Calculated properties

tetragonal CuO [P42/mmc, tetragonal], (101) surface plane, 7.7 Å thin film
functional: PBE+D3(BJ)
electronic DOS in a window of about ±0.2 eV centered on the Fermi energy: 0.695 states/eV per atom